| crystal | symmetry | case | functional | remark | result | expt. |
|---|---|---|---|---|---|---|
| tetragonal Br4Fr2IP | I4mm | - | DD-r2SCANH | - | theoretical minimum direct band gap 4.298 eV | - |
| tetragonal ordered Cs1.5Rb0.5S | P-4m2 | - | PBE0-1/3 | - | theoretical electronic band gap 4.0 eV | - |
| RuIrGa2 | P4/mmm | - | PBEsol+DMFT | - | maximum long-time d-shell magnetic moment in the paramagnetic phase 0.034 μB; largest instantaneous d-shell moment m_inst 1.421 μB; quasiparticle mass enhancement factor m*/m_b 1.081 | - |
| NbRhGe | F-43m | +1.5% uniaxial strain along [110] | DFT-PBEsol | doubtful | low-frequency dielectric constant 31 | - |
| tetragonal Ag2Mn | P4/nmm | - | OFR2 | not the ground state | magnetic moment per atom 1.2 μB per atom | - |
| monoclinic ordered Al2S2Te0.5Se0.5 | Cm | (100) plane strained biaxially by -4.5%, remaining dimensions unchanged | HSEsol | - | theoretical minimum direct band gap 1.602 eV | - |
| tetragonal Mn2NbZr | P4/mmm | - | r2SCAN+SOC | - | magnetic moment per atom 0.1 μB per atom | - |
| tetragonal La2SbTe | P4/mmm | - | HISS+SOC | - | theoretical electronic band gap 0.0 eV | - |
| tetragonal MoTa4 | I4/m | - | EAM (force field) | - | frequency of the lowest Γ-point optical mode (negative values denote imaginary frequencies) 102.6 cm-1 | - |
| trigonal C2SiZr | P3m1 | +1.2% isotropic strain within the (0001) plane | DFT-PBEsol | - | strain energy per atom 2.282 meV/atom; mean biaxial stress (tension positive) 2.391 GPa | - |
| tetragonal CeO4Sn | P4/mmm | - | DFT-r2SCAN | - | V/N 12 Å³ per atom | - |
| orthorhombic Ca2O4Pd | Cmmm | - | SevenNet-l3i5 (machine-learned potential) | - | V/N 15 Å³ per atom | - |
| CoCuAl | P4/nmm | - | DFT-r2SCAN | - | frequency of the lowest Γ-point optical mode (negative values denote imaginary frequencies) 136.4 cm-1 | - |
| rhombohedral Be3Cd2S2Te3 | R3m | - | DFT-r2SCAN | without LO-TO splitting | top zone-centre optical mode 517 cm-1 | - |
| orthorhombic bismuth metasilicate | Cmc2_1 | uniaxially strained by -1% along [100] | DFT-PBEsol | - | low-frequency dielectric constant 31 | unstrained Bi2SiO5 (orthorhombic, Cmc21): static permittivity 30 |
| TiZn2Sb | P4/mmm | - | HISS | doubtful | avg. Fermi velocity v_F 6.279 10⁵ m/s | - |
| rhombohedral C5CrMoSi3 | R3m | - | DFT-r2SCAN | - | magnetic moment per atom 0.2 μB per atom | - |
| δ-Al3Ni2 | P-3m1 | - | optPBE-vdW | - | V/N 14 Å³ per atom | - |
| orthorhombic ordered Pd2Si0.5Ge0.5 | Imma | - | DFT-r2SCAN | - | frequency of the lowest Γ-point optical mode (negative values denote imaginary frequencies) 12.89 cm-1 | - |
| Pd9AlIn2 | Immm | +0.8% biaxial strain in the (001) plane | TM | - | DOS within ~0.4 eV of E_F 0.550 states/eV per atom | - |
| monoclinic Ca3F3P | P2_1/m | - | DFT-r2SCAN | - | theoretical minimum direct band gap 1.263 eV | - |
| Zn4SSe2Te | Pmm2 | - | DFT-PBEsol | - | electron effective mass 0.10 m0 | - |
| C2H3AgClN | P21/m | at 3 GPa | TASK | - | theoretical minimum direct band gap 3.798 eV | - |
| monoclinic PbS2Sn4Te4Zn | Cm | - | DFT-r2SCAN | - | hole effective mass (harmonic mean over directions) 0.466 m0; polycrystalline shear modulus in the Voigt-Reuss-Hill approximation 10.16 GPa; Young's modulus (Voigt–Reuss–Hill average) 26.32 GPa; Poisson's ratio ν_H in the Hill approximation 0.296; polycrystalline longitudinal elastic wave velocity v_l 2.459 km/s | - |